First-principles data

Ti2CaO4 (space group No. 63), Fe_Ti, 1 in 12 by DFT (LDA) (remark: doubtful: it includes the strain energy of another functional's geometry) -> substitutional energy 3.98 eV
InBi2S4I (space group No. 12) by DFT-HSE06 -> smallest interatomic separation 2.542 Å
CrB-type nickel monoboride by optB88-vdW -> DOS within ~0.4 eV of E_F 0.317 states/eV per atom
Cu3Pt5 (space group No. 1), Co_Pt (site 4 of 5), 1 in 15 by DFT-HSE06 (remark: doubtful: it includes the strain energy of another functional's geometry) -> substitutional energy -0.70 eV
Al2Ru3Ti (space group No. 123), (110) surface plane, 8.5 Å film by GAM -> WF 4.47 eV
BiPtBa (space group No. 187), La_Ba, 1 in 8 by DFT-r2SCAN -> unit cell dimension a 4.716 Å, lattice parameter c 4.770 Å, mean dopant-site bond length (CN = 12) 3.562 Å, relative change in volume per atom -1.799 %
In2PSb (space group P1), neutral P-on-Sb antisite (site 2 of 2), 36-atom cell by DFT-HSE06 -> calculated widest band gap in the vicinity of the Fermi level 0.503 eV, calculated highest occupied to lowest unoccupied eigenvalue gap 0.503 eV
Pd3CuGa2 (space group P4/mmm) by OFR2 -> DOS within ~0.4 eV of E_F 0.367 states/eV per atom
Y8FeSb3Se4 (space group R-3m) by DFT-PBEsol -> DOS within ~0.4 eV of E_F 0.527 states/eV per atom
HgBa2Sb2 (space group No. 36), (100) surface plane, 9.7 Å film by GAM -> ionisation energy 3.64 eV
CuY2Se (space group No. 63), (100) surface plane, 15.4 Å film by PET-OMAD-S (machine-learned potential) -> surface energy per unit area 1.11 J m⁻²
Pb3SSeTe (space group No. 11) by DFT-PBEsol -> min. optical phonon freq. at Γ (imag. as negative) 21.16 cm⁻¹
FeZr2Si2 (space group No. 127), (100) surface plane, 6.1 Å film by DFT-r2SCAN -> ⟨d_NN⟩ 2.434 Å, height difference between the highest and lowest nuclei in the film 5.098 Å, smallest interatomic separation 2.239 Å
Ga3Nb5 (space group No. 140), (101) surface plane, 9.0 Å film by BEEF-vdW (remark: doubtful: it includes the strain energy of another functional's geometry) -> surface energy per unit area 2.16 J m⁻²
Sr5SnSe6 (space group C2/m) by SevenNet-0 (machine-learned potential) -> formation energy from the elements -1.79 eV atom⁻¹
Rh2MgSi (space group No. 225), (110) surface plane, 6.3 Å film by DFT-r2SCAN -> WF 4.24 eV
ordered Ta0.5Nb1.5CN (space group No. 187), (11-20) surface plane, 6.0 Å film by mBEEF -> calculated E_gap 0.00 eV
ZrIrCuAl (space group F-43m) by DFT-PBEsol -> cell volume per atom 15.3 Å³/atom
AsSeCl (space group No. 186) by HISS -> calculated E_gap 1.96 eV
ZrPbK2Se4 (space group No. 10), Cl_Se (6-fold site), 1 in 16 by DFT-PBEsol -> substitutional energy -0.53 eV
rock salt scandium monosulfide (space group No. 225), Sn_Sc, 1 in 16 by DFT-HSE06 -> DOS within ~0.4 eV of E_F 0.391 states/eV per atom
WV8 (space group No. 139), (101) surface plane, 8.5 Å film by DFT-PBEsol -> DOS within ~0.2 eV of E_F 1.403 states/eV per atom
GaPd2La (space group No. 194) by DFT-PBEsol -> C33 119.3 GPa, C44 30.09 GPa, isotropic Poisson ratio (VRH) 0.342, longitudinal acoustic velocity (polycrystalline average) 4.038 km/s, polycrystalline transverse sound velocity 1.977 km/s, Debye characteristic temperature from elastic data 243.9 K
ordered CoGe0.2Si0.8 (space group No. 83) by r2SCAN+rVV10 -> cell volume per atom 10.7 Å³/atom